{"compound": "paramontroseite VO2", "system": "(010) in-plane biaxial strain of +2.4%", "method": "r2SCAN meta-GGA", "longest distance from O to its first shell of neighbours [Å]": 2.104, "strain normal to the (010) plane [%]": -0.418}
{"compound": "alpha-PbO2-type SnO2", "space_group": "Pbcn", "system": "+1.6% biaxial strain in the (001) plane", "method": "r2SCAN meta-GGA", "longest distance from O to its first shell of neighbours [Å]": 2.132, "strain normal to the (001) plane [%]": -1.310}
{"compound": "AlNbO4", "space_group": "P2/c", "system": "(100) in-plane biaxial strain of -1%", "method": "r2SCAN meta-GGA", "longest distance from O to its first shell of neighbours [Å]": 2.153, "strain normal to the (100) plane [%]": 0.919}
{"compound": "In2CuGa3O6", "space_group": "C2/m", "system": "(001) in-plane biaxial strain of +1.5%", "method": "r2SCAN meta-GGA", "longest distance from O to its first shell of neighbours [Å]": 2.229, "strain normal to the (001) plane [%]": -0.548}
{"compound": "LiO2Cl", "space_group": "Cmcm", "system": "pressure: 3 GPa", "method": "HSE06+D3", "longest distance from O to its first shell of neighbours [Å]": 1.540, "change in volume [%]": -10.70}
{"compound": "AgNCO", "space_group": "Cmcm", "system": "(100) in-plane biaxial strain of +1%", "method": "r2SCAN+D3(BJ)", "longest distance from O to its first shell of neighbours [Å]": 1.229}
{"compound": "Zn2SiO4 phase III", "method": "HSE06 hybrid DFT", "longest distance from O to its first shell of neighbours [Å]": 1.632}
{"compound": "CaV2O6", "space_group": "C2/m", "method": "r2SCAN meta-GGA", "longest distance from O to its first shell of neighbours [Å]": 1.985}
{"compound": "AuBiOTe", "space_group": "Cmme", "system": "pressure: 3 GPa", "method": "HSE06 hybrid DFT", "longest distance from O to its first shell of neighbours [Å]": 2.349, "change in volume [%]": -3.500}
{"compound": "ordered Mg0.25Zn0.75O", "space_group": "Cmmm", "system": "uniaxially strained by -3.6% along [100]", "method": "r2SCAN meta-GGA", "longest distance from O to its first shell of neighbours [Å]": 2.211, "mean transverse strain [%]": 1.109}
{"compound": "ordered Mg0.75Zn0.25O", "space_group": "Cmmm", "system": "pressure: 2 GPa", "method": "r2SCAN meta-GGA", "longest distance from O to its first shell of neighbours [Å]": 2.125, "change in volume [%]": -1.103}
{"compound": "HfSnO4", "space_group": "C2/c", "system": "(100) in-plane biaxial strain of +0.75%", "method": "r2SCAN meta-GGA", "longest distance from O to its first shell of neighbours [Å]": 2.219, "strain normal to the (100) plane [%]": -0.413}
{"compound": "Sr2Ta2O7", "space_group": "Cmcm", "method": "r2SCAN meta-GGA", "longest distance from O to its first shell of neighbours [Å]": 2.154}
{"compound": "orthorhombic perovskite SrZrO3", "space_group": "Pnma", "system": "(001) in-plane biaxial strain of +1%", "method": "r2SCAN meta-GGA", "longest distance from O to its first shell of neighbours [Å]": 2.116, "strain normal to the (001) plane [%]": -0.797}
{"compound": "Ta2O5", "space_group": "Cmmm", "system": "pressure: 6 GPa", "method": "GGA-PBEsol", "longest distance from O to its first shell of neighbours [Å]": 2.177, "change in volume [%]": -2.453}
{"compound": "Li2PtO3", "space_group": "C2/m", "system": "pressure: 5 GPa", "method": "r2SCAN meta-GGA", "longest distance from O to its first shell of neighbours [Å]": 2.132, "change in volume [%]": -3.888}